Computed values

1. ordered CdAl0.5In1.5O4 (R-3m): DFT (LDA) enthalpy of mixing ΔH_mix from the Fd-3m end members CdIn2O4 and CdAl2O4 28.13 meV/atom
2. Sc2PtCdZn2 (Amm2): PBE+rVV10L density of states N(E) averaged over approximately E_F ± 0.4 eV 0.747 states/eV per atom
3. HfSn2S6 (C2/m), 2D sheet, 1L: DFT (LDA) ionization potential 6.71 eV
4. zinc silicon nitride (ZnSiN2) (P3m1), (11-20) surface, 4.6 Å slab: DFT-PBEsol conduction band minimum below the vacuum level 4.47 eV
5. B6AlInP4As4 (P1): DFT-PBEsol mean interatomic distance between indium and its 4 nearest neighbouring atoms 2.459 angstrom
6. Ge2NBr (Pmn21): optB88-vdW harmonic mean of the directional hole effective masses 0.466 m0
7. VNbO4 (Pmn21): DFT-PBE density of states N(E) averaged over approximately E_F ± 0.4 eV 0.445 states/eV per atom, spin polarisation in the vicinity of the Fermi level 71.20 %, max. atomic spin moment m_s 1.704 μ_B
8. InAlN2 (I-42d), (110) surface, 10.0 Å film: PW91 calculated E_g 1.05 eV; vs experiment: Al0.5In0.5N (alloy, wurtzite, P63mc): optical gap 2.56 eV (film, sputtered on sapphire, degenerate n-type 10^20-10^21 cm-3, Burstein-Moss shifted)
9. NiAs-type titanium monoarsenide, (11-20) surface, 5.4 Å slab: DFT (LDA) (remark: doubtful: it includes the strain energy of another functional's geometry) specific surface energy 1.84 J/m²
10. AgSb2AlTe5 (P3m1), Sn_Al defect, sublattice concentration 1/4: r2SCAN+rVV10 substitution energy 0.37 eV
11. ordered W0.5Mo0.5S1.5Se0.5 (P3m1), O_i[0] defect, calculated in a cell of 24 atoms: DFT (LDA) calculated largest energy gap near the Fermi level 0.584 eV, calculated energy of the lowest unoccupied state relative to the highest occupied state 0.584 eV
12. Hf6CN5 (C2/m), (1 0 0) surface, 13.5 Å slab: DFT-r2SCAN E_vac − E_F 2.00 eV
13. Ti2Ag (I4/mmm): DFT-PBE volume 17.3 Å³ per atom
14. ordered Mg0.2Zn0.8O (R-3m), V_Mg[0] defect, relative to the pure elements, supercell of 40 atoms: MACE-MPA-0 (machine-learned potential) formation enthalpy 5.52 eV
15. SnSb2Se2Te2 (R3m), Li_Sn defect, sublattice concentration 1/4: DFT (LDA) (remark: doubtful: it includes the strain energy of another functional's geometry) substitution energy -0.92 eV
16. TiNi3-type ThPd3: optB88-vdW density of states N(E) averaged over approximately E_F ± 0.4 eV 0.229 states/eV per atom